Calculated properties

Formula & Symmetry & Case & Method & Result \\
\hline
CuZnAs & P63mc & -3% biaxial strain in the (11-20) plane & SevenNet-0 (machine-learned potential) & volume 17.6 Å³/atom \\
Cu$_{3}$SbTe$_{4}$ & P$\bar{4}$3m & - & GGA-PBEsol & reflectance at 589 nm 41.17 %; refractive index at 589 nm 2.868; extinction coefficient at 589 nm 2.131; refractive index at 193 nm 1.480; extinction coefficient at 193 nm 1.857 \\
C$_{2}$Ga$_{2}$Mn$_{3}$Nb & P3m1 & ↑↓↑↓ spin stacking of (11$\bar{2}$0) planes & GGA-PBEsol & volume 11.6 Å³/atom \\
KLaO$_{6}$Ti$_{2}$ & Fm$\bar{3}$m & - & GGA-PBEsol & calculated band gap 1.75 eV \\